* w-aluminium nitride, complex of Zr substituting for Al and the N self-interstitial, charge +1, C1 but nearly Cs symmetry, atom: the defect's N, with 1 N, 2 Al and 1 Zr as neighbours: r²SCAN (remark: the structure changed as it relaxed) Einstein frequency along the stiffest axis (all other atoms fixed) 987 1/cm, middle principal Einstein frequency of the atom with the rest of the lattice held fixed 562 1/cm, Einstein wavenumber along the softest principal axis (all other atoms fixed) 448 1/cm
* rock-salt magnesium monoxide, complex of Na substituting for Mg and a Mg vacancy, charge 0, spin 3/2, about Cs symmetry, nucleus: Mg with 6 O at 2.00 to 2.22 Å, 4.7 Å from the atom with the most spin: r2SCAN on HSE06 geometries ²⁵Mg NQCC 3.36 MHz, local spin population from Voronoi analysis 0.005 electrons
* amorphous Ga-Zn-O with Ga:Zn = 1:2, Zn atom (bonded to 3 O; to 4 O without the defect; 3.94 Å from the defect) at interstitial H (charge -1; as a hydroxyl; nearest metals Ga at 2.5 Å, Zn at 2.6 Å, Zn at 2.7 Å, Zn at 2.8 Å and Ga at 2.8 Å): r²SCAN (remark: not checked against measurements; a learned potential made the glass; metals trap two of the electrons, and in HSE06 such forms are almost never as stable as charge +1; without the cell's charged background, about 0.2 eV higher per unit of positive charge; with the core hole its sign may differ) ΔEB(Zn 1s, initial state) with respect to the pristine-film Zn average 0.52 eV, Zn 1s BE shift (initial state only, same atom, defective minus pristine) 0.17 eV
* a-InGaZnO4 terminated by OH at an areal density of 6.9 nm⁻², band of the O-H stretch of OH bonded to Ga and In (one mode per cell) at the reacting site before the step O-H* + TiCl4 → O-TiCl3* + HCl, 1.2 nm² supercell: rev-vdW-DF2 (remark: such values missed their lab check in r2SCAN+rVV10; one small patch, and a learned potential made the glass) harmonic frequency ω 3644 1/cm
* HfZrO4 [Pc], Mn on Hf's site, polar orthorhombic phase, Hf and Zr in alternate (001) planes, charge -1, spin 2, about C1 symmetry, nucleus: O with 1 Hf at 2.04 Å and 2 Zr at 2.04 to 2.14 Å, 2.71 Å from the atom with the most spin: DD-PBE0 on HSE06 geometries ¹⁷O hyperfine coupling (Axx + Ayy + Azz)/3 -2.83 MHz, A_dip(¹⁷O) (A∥ = A_iso + 2A_dip) -0.93 MHz, ¹⁷O quadrupole coupling constant 0.87 MHz, local spin population from Voronoi analysis 0.015 electrons
* hexagonal tungsten monocarbide [P-6m2], In diffusing by the vacancy mechanism, on the W sublattice, in a pair with one W vacancy: r²SCAN Bader charge on In at the saddle point 1.23 e, In magnetic moment at the saddle point 0 Bohr magnetons, relaxation volume ΔV_rel at the transition state 5.3 Å^3, d_min(In-C) at the TS 2.28 angstrom, d_min(In-W) at the TS 2.83 angstrom
* bixbyite yttrium(III) oxide, Ti substituting for Y, Y site with O coordination number 6 and average bond distance 2.28 Å, supercell moment 1 μB for charge 0, 2 μB for charge -1: HSE generalized coordinate change ΔQ, charge states 0/-1 1.69 amu^½ Å, maximum atomic displacement between charge states 0 and -1 0.16 angstrom
* monoclinic HfO2 [P21/c], C on O's site next to Ca on Hf's site, in its lowest form at each charge: r²SCAN (remark: the supercell may bias an open shell's anisotropy; not checked against measurements) algebraically smallest eigenvalue of Pij, the elastic dipole tensor, in the 0 charge state (positive if the crystal expands) 8.0 eV, P2 (q = 0), elastic dipole tensor eigenvalue with P1 ≤ P2 ≤ P3 (positive for expansion) 11.5 eV, P1 in the 0 charge state (elastic dipole principal values ordered P1 ≥ P2 ≥ P3, positive for dilatation of the crystal) 21.2 eV
* amorphous oxide with a metal composition of In:Ga:Zn = 5:1:3, O atom (neighbours Zn at 2.03 Å (which has 5 O), Zn at 2.06 Å (5 O), In at 2.08 Å (5 O), In at 2.32 Å (5 O)), undefected host, quenched structure no. 6, broadening width 1 eV, energies corrected to reproduce the experimental peak in ZnO: r2SCAN with half a core hole (remark: not checked against measurements; a learned potential made the glass) X-ray absorption cross-section σ at O K-edge peak 1 of 5 0.99 Mb, O K-edge absorption cross section at the 2nd of 5 peaks 0.79 Mb, oxygen K-edge X-ray absorption cross section at peak 3 of 5 0.88 Mb, O K-edge XAS peak cross-section (peak 4 of 5) 0.54 Mb, O K-edge XAS peak cross-section (peak 5 of 5) 0.53 Mb
* amorphous oxide with a metal composition of In:Ga:Zn = 2:1:1, O atom (bonded to 4 In at 2.14 to 2.38 Å), defect-free, melt-quenched sample 8: r2SCAN with semicore states (remark: such values missed their lab check; a learned potential made the glass) oxygen-17 quadrupolar coupling C_Q 2.84 MHz
* orthorhombic dinickel silicide [Pnma], Rh in solid solution, element-rich limits at μi = μi(pure element) or where a vacancy formation energy reaches zero, other compounds neglected: RPBE on r2SCAN geometries (remark: not checked against measurements) equilibrium activation energy for diffusion by the interstitial mechanism, relative to its most stable site (Ni-rich limit) 4.15 eV, equilibrium activation energy for diffusion by the interstitial mechanism, relative to its most stable site (Si-rich limit) 4.92 eV
* the aqueous cleavage of the Zn-O bond of Zn(OH)(H2O)2-OIn(OH)2(H2O) (a cluster model of an oxide of In, Ga, Zn or Sn, such as IGZO or ITO) by HCl, 3 further explicit waters, etchant at 1 mol/L, its parts already together, a path on which the metal first binds the new group: r2SCAN-D4/SMD//B3LYP-D4 (remark: this method missed its lab check; the change with temperature is unreliable; the metal has fewer neighbors than in many solids, so may react far more easily than its film; the metal may hold too few waters; ωB97M-V's barriers on metals are below measured ones; forms with a further bridge, which can be much lower, were left out) per-bond log10 TST rate (rate in s⁻¹) for 1 M preassociated etchant at T = 80 °C 6.6
* stepped Au(100) surface with a single Zn adatom at a close-packed step: transition-state theory on PBEsol with r2SCAN+rVV10's prefactor (remark: the same calculation in r2SCAN+rVV10 missed its lab check on barriers) k_hop,down per path (T = 25 °C) 0.42 s⁻¹, k_hop,down per path (T = 100 °C) 190 s⁻¹, k_hop,down per path (T = 250 °C) 190000 s⁻¹, k_hop,down per path (T = 400 °C) 9.2e+06 s⁻¹
* 0.7 HF nm⁻² on initially bare Si(111) with the (2×2) adatom–rest-atom reconstruction, surface unit cell of 1.53 nm²: r2SCAN+rVV10 (remark: a rebuilt layer, which a real surface needn't reach) avg. Bader partial charge, added F on 1 Si -0.88 e, r(F-Si), average bond length for added F atoms bonded to 1 Si 1.616 angstrom
* dissociation of adsorbed H2O into adsorbed OH and H on Ir(100): optB88-vdW//rev-vdW-DF2 (remark: not checked against measurements) ΔE_rxn (species adsorbed separately) -0.43 eV
* Ti monomer on V(110): RPBE (remark: the same calculation in r2SCAN+rVV10 missed its lab check on barriers; the slab's magnetism may be an artefact) lowest hopping diffusion barrier 0.077 eV, hopping diffusion barrier along the second easiest direction 0.119 eV